| compound | case | theory | remark | result |
|---|---|---|---|---|
| Gd,F-codoped polar orthorhombic HfO2 (Pca2₁) with Gd on 12.5% of cation sites and F on 6.25% of anion sites | fully relaxed (zero stress), one Hf28Gd4O60F4 SQS realization, single ferroelectric domain, Voigt axes 1 ∥ long lattice vector and 3 ∥ P counted from fluorite | DFT-PBEsol | not checked against measurements | elastic constant C11 367 GPa; elastic constant C22 368 GPa; elastic constant C33 364 GPa; elastic constant C23 131 GPa; elastic constant C13 121 GPa; elastic constant C12 147 GPa |
| low-density amorphous InGaZnO4 (4.75 g/cm³) | O atom (neighbours Ga at 1.88 Å (which has 4 O), In at 2.07 Å (5 O), In at 2.12 Å (5 O); 2.76 Å from the defect) at an O vacancy with one H 4.1 Å away (charge +1; as H on metal; the missing O was bonded to 2 Ga and 1 Zn; the metals nearest to the vacant site are Zn at 2.0 Å, Ga at 2.5 Å, Ga at 3.3 Å, In at 3.6 Å and In at 3.7 Å) | LAK ΔSCF on r2SCAN geometries | not checked against measurements; a learned potential made the glass; includes a lasting rearrangement of the glass; without the cell's charged background, about 0.2 eV higher per unit of positive charge | core-level O 1s binding-energy shift (relative to its element's mean in the defect-free film) 0.12 eV |
| 4H-SiC | molybdenum substitutional on silicon, 4H polytype, charge 0, spin 1, on the quasi-cubic site of Si, about C3v symmetry, nucleus: Si with 4 C at 1.87 to 1.90 Å, 3.04 Å from the atom with the most spin, mean of 3 alike | DFT-HSE06 | the isotropic part lacks core polarization | principal ²⁹Si hyperfine value (smallest in size) -26.2 MHz; principal ²⁹Si hyperfine value (middle in size) -26.7 MHz; principal ²⁹Si hyperfine value (largest in size) -31.0 MHz |
| aqueous conversion of [In(C3H4N2)2(OH)(H2O)3]²⁺ (octahedral, singlet, ligand bound by 2 ring N, protonated at ring N ×2) to [In(C3H4N2)2(OH)(H2O)4]²⁺ (pentagonal bipyramidal, singlet, ligand bound by 2 ring N, protonated at ring N ×2) | balanced by liquid water; ligand, in any protonation state: pyrazole | LC-ωPBE-D3(BJ)/SMD//B3LYP-D4 with no outer waters | not checked against measurements | standard Gibbs energy change at 25 °C 25.9 kJ/mol |
| atomic I adsorbed on Rh(111) precovered with 1.9 acac per nm² | 1.57 nm² cell, acac: acetylacetonate | RPBE//rev-vdW-DF2 | the same calculation in rev-vdW-DF2 missed its lab check on clean surfaces | adsorption energy (negative if bound) -2.39 eV |
| O-deficient Ca-doped monoclinic HfO2 (P21/c), 3.12% of cations replaced by Ca, 1.56% of O sites vacant to balance the dopant and 3.12% more vacant and uncompensated | fully relaxed Hf31CaO61 supercell, one special quasi-random structure | r2SCAN+rVV10 | not checked against measurements; a structure wasn't relaxed in its final electronic state | computed band gap (counting any defect levels) 0.53 eV |
| F-43m CdTe containing 4.5×10²⁰ cm⁻³ of P_Te defects (3.12% of Te sites) | periodic impurity array (q = 0), undoped r2SCAN+rVV10 latt. params., w/o SOC | DFT-r2SCAN | the same calculation in HSE06 missed its lab check | rise of the absorption edge (undoped host with as many holes in rigid bands) 0.247 eV; optical effective mass (undoped host with as many holes in rigid bands) 0.614 m_e; unscreened plasma energy (undoped host with as many holes in rigid bands) 1.01 eV |
| α-cristobalite SiO2(101) slab bearing 4.9 single silanols (≡Si-OH) per square nanometer of surface | band of the O-H stretch of weakly hydrogen-bonded OH bonded to Si (mixed with the O-H stretch of hydrogen-bonded OH bonded to Hf; one mode per cell) at the reacting site after the step O-HfBr3* + H2O → O-HfBr2(OH)* + HBr (earlier: HfBr4 binds at O-H and loses Br as HBr), simulation cell of 1.6 nm² | DFT-PBEsol | not checked against measurements; the product may have lower forms; rough, from few k-points | infrared intensity (per cell, summed over both in-plane directions) 390 km/mol |